HSEsol gives FeInO₃ (Pm3̄m) a computed energy gap of 0.00 eV.
DFT (PBE) predicts that NiPtTi₂Si₄ (Pm) (-0.5% (010) biaxial strain) has a distance from silicon to the furthest atom in its first coordination sphere of 2.983 angstrom and a strain along the (010) plane normal of 0.819 %.
DFT (PBE) gives SnTiPb₂O₆ (P4/mmm) (P = 5 GPa) a unit-cell parameter a of 4.019 angstrom, a length of lattice vector c of 7.986 angstrom, a ρ of 8.713 g/cm3, an avg. NN distance rNN of 2.137 angstrom, a minimum distance from O to its nearest neighbors of 1.922 angstrom and a distance from oxygen to the furthest atom in its first coordination sphere of 2.071 angstrom.
PBE+D3(BJ) gives InNbP2I2 (P2/m) (at 4.5 GPa) an average volume per atom of 23.4 Å3/atom.
CHGNet 0.3.0 (machine-learned potential) gives TaH₂ (Fm3̄m) an average volume per atom of 7.8 Å3/atom.
DFT (PBE) predicts that Hf2Ti2Mn5Ni3 (P63/mmc) has a net magnetization of 0.17 μB/atom.
PBE+D3(BJ) predicts that AlB₅N₆ (P6̄2m) has a ΔEf of -1.04 eV/atom.
DFT (PBE) predicts that Mg₂CaBa₃B₃O₉F₃ (R3) (remark: doubtful) has a direction-averaged hole mass mh (harmonic mean) of 4.665 m0.
rev-vdW-DF2 predicts that Bi₂Cd₂Se₅ (P3̄m1) (remark: doubtful: the gap is so narrow that the bands may be inverted) has a direction-averaged hole mass mh (harmonic mean) of 0.268 m0.
DFT (PBE) gives Rh₂Cr₃NbC (I4̄2d) a highest spin magnetic moment among all atomic sites of 1.690 Bohr magnetons.
DFT (PBE) predicts that Ni₂Ru₃ (Immm) has a ΔEf of 0.12 eV/atom.
DFT (PBE) predicts that beta-Ge₃N₄ (P6₃/m) has a unit-cell parameter a of 8.129 angstrom, a length of lattice vector c of 3.114 angstrom, a ρ of 5.104 g/cm3, an avg. NN distance rNN of 1.854 angstrom, a minimum distance from N to its nearest neighbors of 1.852 angstrom and a distance from nitrogen to the furthest atom in its first coordination sphere of 1.865 angstrom. In the lab, it shows a = 8.038, c = 3.074 Å (β). In the lab, Ge3N4 (rhombohedral, R-3) shows a density of 5.29 g/cm³ (X-ray).
MACE-MPA-0 (machine-learned potential) gives Nb₄TaAs₅ (C2/m) a lowest zone-center optical phonon frequency (negative if imaginary) of -25.93 1/cm.
DFT (PBEsol) predicts that Al₂GaSb₃ (Cm) has a ρ of 4.653 g/cm3, an avg. NN distance rNN of 2.657 angstrom, a unit-cell parameter a of 7.532 angstrom, a b-axis length of 13.05 angstrom, a length of lattice vector c of 7.533 angstrom and a ∠(a, c) of the conventional cell of 109.4 deg.
MACE-MPA-0 (machine-learned potential) predicts that Cd₂AsCl (P3m1) (under uniaxial strain of +1% in the [0001] direction) (remark: doubtful: it relaxed to a cell whose proportions differ from the given one's by over 8%) has a strain energy of 0.180 meV atom⁻¹ and a uniaxial tensile stress (negative in compression) of 0.187 GPa.
DFT (PBE) gives InBPSb (Pmm2) a ΔEf of 0.18 eV/atom.
HSE06@PBE gives Zn₂SSe (P3m1) (under uniaxial strain of +1% in the [0001] direction) a computed minimum direct band gap of 2.429 eV.
LDA (VWN) predicts that HfTiN2 (P-6m2) has a D(E) averaged from about 0.2 eV below to about 0.2 eV above EF of 0.269 states/eV per atom and an avg. Fermi velocity vF of 4.197 10⁵ m/s.
DFT (PBEsol) gives Rh (Fm-3m) a D(E) averaged from about 0.2 eV below to about 0.2 eV above EF of 1.282 states/eV per atom, an avg. Fermi velocity vF of 6.201 10⁵ m/s, a shear modulus (VRH average) of 177.1 GPa, a Young's modulus E in the Hill approximation of 443.1 GPa, a c11 of 473.9 GPa and a c12 of 207.9 GPa. In the lab, it shows a shear modulus of 149.19 GPa (298 K, average of experimental values), a Young's modulus of 378.93 GPa (polycrystal, 298 K), a C11 of 413 GPa (single crystal) and a C12 of 194 GPa (single crystal).
DFT-LDA predicts that GeSi₆C (Pm) has a D(E) averaged from about 0.2 eV below to about 0.2 eV above EF of 0.085 states/eV per atom.
DFT (PBE) predicts that NiMo (Pm-3m) (on the lattice of NiFe) has an avg. NN distance rNN of 2.471 angstrom and a ⟨dNN⟩ (Mo site, 8-fold coordination) of 2.471 angstrom.
DFT (PBE) gives cubic perovskite RuSrO₃ (P = 2.5 GPa) a D(E) averaged from about 0.2 eV below to about 0.2 eV above EF of 0.460 states/eV per atom, a spin polarization P close to the Fermi level of -1.55 % and a highest spin magnetic moment among all atomic sites of 1.255 Bohr magnetons. Experiment gives RuSrO3 (perovskite, Pnma) at ambient pressure an ordered moment of 1.4 μB (for Ru, neutron diffraction).
DFT (r2SCAN) gives HfZr2TiO8 (C222) (+3% biaxial strain in the (001) plane, other dimensions held) a strain energy of 27.44 meV atom⁻¹ and an average in-plane normal stress (+ tensile, − compressive) of 10.72 GPa.
rev-vdW-DF2 gives Pt₃SrO₆ (Cmmm) (remark: doubtful: it includes the strain energy of another functional's geometry) a ΔEf of -1.18 eV/atom.